mBEEF predicts that InPd2Zr2P in No. 122 has a harmonic mean of the directional hole effective masses of 0.660 mₑ.
r2SCAN+D3(BJ) predicts that beta-vanadium pentoxide (under biaxial strain of +2% in the (001) plane) has a harmonic mean of the directional hole effective masses of 2.150 mₑ, a strain-induced change in total energy of 7.116 meV/atom and a mean biaxial stress (tension positive) of 5.146 GPa.
When unstrained ZnS (phase not stated) is measured, the hole mass is 0.58 m_e. PBEsol gives 8H-zinc sulfide (under biaxial strain of -1.2% in the (11-20) plane) a harmonic mean of the directional hole effective masses of 0.396 mₑ, a strain-induced change in total energy of 2.584 meV/atom and a mean biaxial stress (tension positive) of -1.623 GPa.
vdW-DF2 gives C28H30O2S2 in P-1 (at 3 GPa) a harmonic mean of the directional hole effective masses of 1.626 mₑ.
revTPSS predicts that PbCO3 (lead carbonate) in No. 59 (at a pressure of 2 GPa) (remark: doubtful) has a harmonic mean of the directional hole effective masses of 2.480 mₑ.
r²SCAN gives Mg2CdZnTe4 in Pm a harmonic mean of the directional hole effective masses of 0.324 mₑ.
LDA predicts that AlZnNO in No. 26 (remark: doubtful) has a harmonic mean of the directional hole effective masses of 0.964 mₑ.
LAK gives B8AsP3Sb4 in No. 5 a harmonic mean of the directional hole effective masses of 0.319 mₑ.
PBEsol gives CsCl-type calcium oxide (at a pressure of 2 GPa) a harmonic mean of the directional hole effective masses of 0.689 mₑ.
LDA predicts that CdKCO3F in No. 187 (remark: doubtful) has a harmonic mean of the directional hole effective masses of 6.485 mₑ.
r²SCAN predicts that Sc2AsSbO8 in No. 65 has a harmonic mean of the directional hole effective masses of 1.826 mₑ, an arithmetic mean of the Voigt and Reuss shear moduli of 107.1 GPa, a Young's modulus (Voigt–Reuss–Hill average) of 272.8 GPa, a Poisson's ratio νH in the Hill approximation of 0.274 and a longitudinal sound velocity vl (polycrystalline) of 8.204 km/s.
r²SCAN gives ZrSiC2 in No. 156 (under biaxial strain of -0.75% in the (0001) plane) a harmonic mean of the directional hole effective masses of 0.308 mₑ, a strain-induced change in total energy of 1.423 meV/atom and a mean biaxial stress (tension positive) of -2.244 GPa.